First-principles data

* ScFe4P2 (space group P42/mnm), Pt substituting for Fe, 1 in 16: GGA-PBEsol electronic DOS in a window of about ±0.4 eV centered on the Fermi energy 0.928 states/eV per atom, spin polarisation near the Fermi level -5.48 %, net spin magnetisation per cell 11.69 μ_B, largest atomic spin magnetic moment 1.394 μ_B
* thortveitite-type indium pyrosilicate, Pd substitutional on In, sublattice concentration 1/6: HSE computed electronic gap between occupied and empty levels 2.390 eV, net spin magnetisation per cell 1 μ_B, largest atomic spin magnetic moment 0.657 μ_B
* Mg₂ScBiO₆ (space group R3), Sb substitutional on Bi, sublattice concentration 1/4: GGA-PBEsol substitution energy E_sub -2.27 eV
* Hf₅SSe₉ (space group Cm): r²SCAN+D3(BJ) heat of formation -1.60 eV per atom